Computed values

K2GeH6 (space group P-3m1) was studied in DD-RSH-CAM, where its calculated smallest direct gap equals 3.264 eV.

V2Mn3Al (space group Cmmm) (+1.6% uniaxial strain along [100]) was studied in PBEsol (remark: doubtful; without LO-TO splitting), where its highest zone-center phonon equals 414 cm⁻¹.

Within r2SCAN+rVV10, Fe6AlGe (space group P4/mmm) is found to have a formation energy of -0.13 eV per atom.

HgIn2Se4 (mercury indium selenide) (space group P-42m) was studied in mBEEF, where its formation energy equals -0.50 eV per atom.

Within r²SCAN, GaCoF6 (space group R-3) (remark: doubtful: the run may have ended in a false, metastable or unconverged electronic or spin state) is found to have a lowest optical phonon at the zone centre (negative if imaginary) of -839.2 cm⁻¹.

Cd2Cu (space group I4/mmm) was studied in PBEsol+SOC, where its density of states within about 0.2 eV of the Fermi level equals 0.241 states/eV per atom and its mean Fermi velocity equals 13.76 10⁵ m/s.

Within HSEsol, Hg2MgSeTe2 (space group Cm) is found to have a calculated band gap of 0.72 eV.

Pd2AuIn (space group P4/mmm) was studied in HSE06, where its volume equals 16.6 Å³ per atom.

Au2HgSnTeSe3 (space group Cm) was studied in HSE06 (remark: doubtful: it includes the strain energy of another functional's geometry), where its formation energy equals -0.18 eV per atom.

Na2CsNbO4 (space group I-42m) (-2% biaxial strain in the (001) plane) was studied in PET-OMAD-S (machine-learned potential), where its volume equals 17.4 Å³ per atom.

Fe2Al3Ga (space group C2) (-1% biaxial strain in the (001) plane) was studied in HSE06, where its calculated band gap equals 0.64 eV.

Within r²SCAN, theta-manganese mononitride (+3% uniaxial strain along [110]) (remark: doubtful) is found to have an energy relative to the unstrained cell of 5.025 meV/atom.

Within HISS, CaYIr2Ga (space group Imm2) is found to have a volume of 20.1 Å³ per atom.

Within MACE-MPA-0 (machine-learned potential), HfTe (space group I41md) (+4.5% shear strain between [110] and [001]) (remark: without LO-TO splitting) is found to have a highest zone-center phonon of 167 cm⁻¹.

Cu3InC (space group Pm-3m) was studied in r²SCAN (remark: doubtful), where its lowest optical phonon at the zone centre (negative if imaginary) equals 40.01 cm⁻¹.

Within AM05, K4Ca4BiAs3 (space group I4mm) (remark: doubtful: it includes the strain energy of another functional's geometry) is found to have an energy of mixing from KCaAs and KCaBi in the P4/nmm structure of 7.900 meV/atom.